First-principles data

- MgCd$_{2}$Hg$_{4}$Te$_{7}$ (space group No. 1), Ag$_\text{Hg}$ center (site 2 of 4), on 1 of 8 sublattice sites: HSE06 theoretical widest gap near the Fermi level 0.765 eV, theoretical gap between filled and empty levels 0.000 eV
- Cd$_{3}$Zn$_{4}$Se$_{7}$ (space group No. 146), V$_\text{Zn}^{×}$ center (site 2 of 2), 42 atoms per supercell: TM theoretical widest gap near the Fermi level 1.186 eV, theoretical gap between filled and empty levels 0.000 eV